{"formula": "Ag6Cu", "sg": "R-3m", "case": "(11-20) surface, 5.7 Å film", "xc": "HISS", "calculated band-gap energy [eV]": 0.00}
{"formula": "SiGe (010)", "sg": "Cm", "case": "H-passivated thin film, t = 7.9 Å", "xc": "PBEsol", "ionization potential (IP) [eV]": 4.56}
{"formula": "Mg2SeTe", "sg": "R-3m", "xc": "LDA", "ΔE_f [eV atom⁻¹]": -1.08}
{"formula": "Al₂Cu", "case": "(010)-oriented film, film thickness ~8 Å, {110}-oriented with respect to the parent cubic axes", "xc": "LDA", "remark": "doubtful", "DOS within ~0.2 eV of E_F [states/eV per atom]": 0.308}
{"formula": "Ni3In", "sg": "P63/mmc", "xc": "HSE12", "DOS within ~0.4 eV of E_F [states/eV per atom]": 0.273, "spin polarization ratio near the Fermi energy [%]": -27.63, "maximum atom-resolved spin moment [μ_B]": 0.738}
{"formula": "Ti₃Mo₂Pt", "sg": "Cmmm", "xc": "PBEsol", "K_0 [GPa]": 200}
{"formula": "scandium sesquiselenide", "sg": "Pnma", "xc": "AM05", "calculated band-gap energy [eV]": 0.24, "experimental value": "Sc2Se3 (Fddd): band gap 2.13 eV"}
{"formula": "InGa₅Al₂N₈", "sg": "C222", "case": "point defect V_Ga⁰ (site 2 of 3), 32-atom supercell", "xc": "LDA", "remark": "doubtful", "calculated widest gap in the density of states around E_F [eV]": 1.233}
{"formula": "Pu₂Pd₂In (101)", "sg": "P4/mbm", "case": "film 3.5 angstroms in thickness", "xc": "PBEsol", "remark": "not the ground state", "net magnetization [Bohr magnetons per atom]": 2.38}
{"formula": "Fe2CoNi2", "sg": "R-3m", "case": "(10-11) surface, 8.6 Å film", "xc": "r2SCAN+rVV10", "workfunction [eV]": 4.64}
{"formula": "Nb₄CuGaC₂ (11-20)", "sg": "P-6m2", "case": "film 4.7 angstroms in thickness", "xc": "r2SCAN", "workfunction [eV]": 3.76}
{"formula": "TiAl₆ (100)", "sg": "C2/m", "case": "film 14.2 angstroms in thickness", "xc": "EAM (force field)", "E_surf [J m-2]": 0.88}
{"formula": "B19 TiAu", "sg": "Pmma", "xc": "PBEsol+SOC", "net magnetization [Bohr magnetons per atom]": 0.44}
{"formula": "CaZnPH", "sg": "P6₃mc", "xc": "PBEsol", "remark": "without LO-TO splitting", "highest Γ-point phonon frequency [1/cm]": 1393}
{"formula": "Y₂Ir₄Ge₃Si", "sg": "P-4m2", "case": "point defect V_Si⁰, 40-atom supercell", "xc": "r2SCAN", "DOS within ~0.4 eV of E_F [states/eV per atom]": 0.474}
{"formula": "NaBeP (100)", "sg": "P4/nmm", "case": "film 11.2 angstroms in thickness", "xc": "PBEsol", "ionization potential (IP) [eV]": 3.67}